DFT results

formula; space group; functional; remark; formation energy [eV per atom]; experiment
Sc5PdNi4; P4/mmm; PBEsol; -; -0.57; -
PZT 75/25; Cm; PBEsol; -; -2.49; -
PuOsB4; Cmmm; r²SCAN; not the ground state; -0.59; -
V4MoIr5; P4/mmm; MS-B86bl; doubtful: it includes the strain energy of another functional's geometry; -0.51; -
SrZrSb2O8; Cmmm; TM; -; -2.26; -
CaAgO2; C2/m; HSE06; -; -1.53; -
arsenic selenide; C2/m; rev-vdW-DF2; -; -0.13; As2Se3 (phase not stated): formation enthalpy -24.5 kcal/mol, or -0.212 eV/atom (298 K)
RbAgS3; C2/c; r²SCAN+SOC; doubtful: it includes the strain energy of another functional's geometry; -0.52; -
Ni2CuAl5; R3m; OFR2; doubtful: it includes the strain energy of another functional's geometry; -0.16; -
neodymium phosphide; Fm-3m; PET-OMat-S (machine-learned potential); -; -1.56; -
RhBiS; P213; MACE-MPA-0+D3(BJ) (machine-learned potential); -; -0.54; -
PdNb2S4Se2; C2/m; rVV10; -; -0.86; -
GeSi5; Pmn21; PBEsol; -; 0.01; -
CoNiCuAl2; P3m1; r²SCAN; -; -0.22; -
LaY3PtCu3; Pmm2; r²SCAN; -; -0.51; -
Sc6TeS4; C2/m; PBEsol; -; -1.66; -